Calculations on monoclinic Sb₄ScBi₃Se₆Te₆ in Pm with rev-vdW-DF2 yield an electron effective mass of 0.22 m0. With GGA-PBEsol, we obtain for BiNbO4 in I41/a an electron effective mass of 0.97 m0. With r²SCAN, we obtain for Ga2ScAl3N4P2 in Cm an electron effective mass of 0.20 m0. Calculations on trigonal RbNaPtC₆N₆ in P312 with GGA-PBEsol yield an electron effective mass of 2.63 m0. With GGA-PBEsol, we obtain for HgZn2Te3 in Imm2 an electron effective mass of 0.04 m0. With r²SCAN, we obtain for rhombohedral Cs₄KCuBi₂ in R3̄m an electron effective mass of 0.19 m0. Calculations on monoclinic Zn₅CdBe₂S₄Te₄ in Cm with r²SCAN yield an electron effective mass of 0.19 m0. Calculations on orthorhombic CdZn₂STeSe in I2₁2₁2₁ with r²SCAN yield an electron effective mass of 0.10 m0. Calculations on a two-dimensional (2D) nanosheet of monoclinic Bi₂STeI₂ in Pm (1 layer thick) with rVV10 yield an electron effective mass of 0.24 m0. Calculations on cubic B₄As₃P in P4̄3m with LAK yield an electron effective mass of 0.31 m0. With HSE, we obtain for trigonal MgLaCuAs₂ in P3m1 an electron effective mass of 0.47 m0. Calculations on Mg2Zn3S4Se in Imm2 with GGA-PBEsol yield an electron effective mass of 0.18 m0. With optB88-vdW, we obtain for a two-dimensional (2D) nanosheet of rhombohedral InGaSTe in R3m (2 monolayers) an electron effective mass of 0.16 m0. Calculations on orthorhombic Zr₄TiSn₃O₁₆ in Pmm2 with GGA-PBEsol yield an electron effective mass of 0.59 m0. With HSEsol, we obtain for BSb in P42/mnm an electron effective mass of 0.33 m0. Calculations on tetragonal K₂MgSnS₄ in I4̄2m with r²SCAN yield an electron effective mass of 0.45 m0.